Compound & Space group & Method & Remark & Mixing enthalpy with respect to Fm-3m KI and Fm-3m LiI [meV atom⁻¹] \\
\hline
I4 K3 Li1 & Pm-3m & DFT (PBEsol) & doubtful: the cell and its end members may not have kept one structure & 67.40 \\